Simulation summary

Crystal & Case & Method & Reactant Cu-N distance to the leaving group [angstrom] & sum of Wiberg-Mayer bond orders to the leaving ligand & k_rel (relaxed force constant) of the bond undergoing dissociation [N/m] & QTAIM charge of the leaving ligand in the reactant [e] & Vertical electronic dissociation energy (unrelaxed fragments) [kJ/mol] \\
\hline
gas-phase reaction CuCp(py) → CuCp + pyridine & py: pyridine & PBE0-D3(BJ) & 1.887 & 0.40 & 179 & 0.06 & 170 \\
gas-phase reaction Cu(hfac)2(NMe3) → Cu(hfac)2 + NMe3 & hfac: hexafluoroacetylacetonato & PBE0-D3(BJ) & 2.056 & 0.29 & 102 & 0.21 & 169 \\